First-principles data

When thiospinel Rh2CuS4 is calculated with DFT-r2SCAN, the Cu 3d electron count per atom (filled states) is 9.6, the copper 3d band centre (filled states only, Fermi level at zero) is -2.49 eV, the Rh 4d electron count per atom (filled states) is 7.8, the rhodium 4d band centre (filled states only, Fermi level at zero) is -2.85 eV, the S 3p electron count per atom (filled states) is 4.5 and the sulfur 3p band centre (filled states only, Fermi level at zero) is -3.94 eV.

We ran DFT-r2SCAN on C11H8FN3O (Pc) and found that its r2SCAN band gap without spin-orbit coupling is 2.26 eV.

When hexagonal ZrHfCS (P63mc) is calculated with DFT-r2SCAN, the N(EF) with SOC is 0.16 per eV per atom and the cohesive energy per atom with spin-orbit coupling (SOC) is 7.06 eV/atom.

When triclinic V3CrMg2O11 (P-1) is calculated with r²SCAN+U, the average Bader charge of Mg is 1.78 e, the average Bader charge of Cr is 1.94 e, the average Bader charge of V is 2.32 e and the average Bader charge of O is -1.13 e.

When orthorhombic Mn2Hf3Si3 (Cmcm) is calculated with DFT-r2SCAN, the N(EF) with SOC is 0.54 per eV per atom and the cohesive energy per atom with spin-orbit coupling (SOC) is 5.52 eV/atom.

We ran r²SCAN + spin-orbit coupling on trigonal AgCuB2F8 (P-3m1) and found that its VB spin splitting is 0.00 meV, its α (VB spin splitting) is 0.00 eV Å, its conduction-band spin splitting is 0.00 meV and its conduction-band spin-splitting constant α is 0.00 eV Å.

When tetragonal Zn4Rh5Cr (P4/mmm) is calculated with DFT-r2SCAN, the cell volume per atom is 13.3 Å^3/atom.

We ran DFT-r2SCAN on Mg5InGa2 (Imm2) and found that its D_calc is 3.80 g/cc.